First-principles data

Within DFT-r2SCAN, hexagonal BaEu6H2Si3B6O26 (P6mm) is found to have an occupation n_2p per O atom of 4.9 and a barycentre of the filled part of the O 2p band referenced to the valence band edge E_v of -2.78 eV.
monoclinic Mg2Ni2Ga (C2/c) was studied in DFT-r2SCAN, where its Im ε_inter at ħω = 3 eV equals 13 and its Im ε_inter at ħω = 5 eV equals 5.4.
orthorhombic CsNa2TeCl (Cmcm) was studied in r2SCAN+rVV10, where its E_f equals -1.59 eV atom⁻¹.
tetragonal ThTc2Si2 (I4/mmm) was studied in DFT-r2SCAN, where its mean Bader basin volume V_Bader of Th equals 21.4 Å3, its mean Bader basin volume V_Bader of Tc equals 18.4 Å3 and its mean Bader basin volume V_Bader of Si equals 15.4 Å3.
Within DFT-r2SCAN, Sr2PdCuAs4 (Amm2) is found to have a bulk resistivity times mean free path along the axis where the product is largest of 58.1 ×10⁻¹⁶ Ω m².
Within DFT-r2SCAN, orthorhombic HfPd4Pt3 (Immm) is found to have a compression modulus of 210 GPa.
monoclinic K2Bi8Se13 (C2/m) was studied in r2SCAN+rVV10, where its hole effective mass at 14 degrees from the direction perpendicular to the bc plane equals 0.78 m0, its m_h* (∥ b) equals 1.8 m0 and its m_h at 14° to [001] equals 3.7 m0.
Within DFT-r2SCAN, orthorhombic Sc5MnCo6 (Immm) is found to have an occupation n_3d per Sc atom of 2.0, a normalized first moment of the occupied Sc 3d projected density of states about E_F of -1.68 eV, an occupation n_3d per Mn atom of 5.7, a normalized first moment of the occupied Mn 3d projected density of states about E_F of -2.15 eV, an occupation n_3d per Co atom of 7.9 and a normalized first moment of the occupied Co 3d projected density of states about E_F of -1.48 eV.